Calculated properties

monoclinic ordered SnSe0.25Te0.75 (space group #13), substitutional As impurity at the Se site (As_Se), 1 in 4 / LAK / calculated energy separation between the highest filled and lowest empty states 0.000 eV